First-principles data

compound  space group  system  functional  result
In2BiSbS2  Cm  -1% uniaxial strain along [010]  rVV10  lowest optical-branch frequency at the BZ center (negative for an imaginary mode) 40.15 1/cm
CuC4N2H4Cl2  No. 12  -  rVV10  lowest optical-branch frequency at the BZ center (negative for an imaginary mode) 91.61 1/cm
Zr3Nb3SiAs2  No. 189  -  SevenNet-0 (machine-learned potential)  lowest optical-branch frequency at the BZ center (negative for an imaginary mode) 97.64 1/cm
WTiSiGe3  Amm2  -  PBEsol  lowest optical-branch frequency at the BZ center (negative for an imaginary mode) 124.8 1/cm; electron-phonon coupling strength λ 0.299; electron mean free path at 300 K 10.08 nm
Au3VSe4  P-43m  +1.5% biaxial strain in the (110) plane, other dimensions held  HSE06  lowest optical-branch frequency at the BZ center (negative for an imaginary mode) 29.60 1/cm
Mg2ScCu3 intermetallic  No. 123  -  r²SCAN  lowest optical-branch frequency at the BZ center (negative for an imaginary mode) 100.8 1/cm
HgGa2Se4  P-42m  -  PET-OMAD-S+D3(BJ) (machine-learned potential)  lowest optical-branch frequency at the BZ center (negative for an imaginary mode) 44.96 1/cm
1T-hafnium(IV) sulfide  -  external pressure of 8 GPa  PET-OMAD-S+D3(BJ) (machine-learned potential)  lowest optical-branch frequency at the BZ center (negative for an imaginary mode) 181.2 1/cm
CsRbTeF6  P3  -  r²SCAN  lowest optical-branch frequency at the BZ center (negative for an imaginary mode) 42.96 1/cm; mean electronic dielectric constant ε_∞ 2.360; zero-frequency electronic refractive index (directional average) 1.536; optical birefringence (extraordinary minus ordinary) -0.053
BaAuSn3  I4mm  -  PBEsol  lowest optical-branch frequency at the BZ center (negative for an imaginary mode) 48.12 1/cm
Mg2Sn2Se3Te  No. 8  -  r²SCAN  lowest optical-branch frequency at the BZ center (negative for an imaginary mode) 38.17 1/cm
CdGeAsSb  No. 9  under biaxial strain of +2% in the (100) plane  r²SCAN  lowest optical-branch frequency at the BZ center (negative for an imaginary mode) 42.97 1/cm
CdZn4S3Te2  No. 160  under biaxial strain of -1.5% in the (11-20) plane  r²SCAN  lowest optical-branch frequency at the BZ center (negative for an imaginary mode) 26.44 1/cm
GeSe2  P41212  -  HSE06  lowest optical-branch frequency at the BZ center (negative for an imaginary mode) 30.65 1/cm
Ti4Bi2Sb5As  No. 38  under biaxial strain of +2.4% in the (010) plane  r²SCAN  lowest optical-branch frequency at the BZ center (negative for an imaginary mode) 59.45 1/cm
cadmium zinc sulfide (CdZn3S4)  No. 160  external pressure of 3 GPa  PBEsol  lowest optical-branch frequency at the BZ center (negative for an imaginary mode) 37.32 1/cm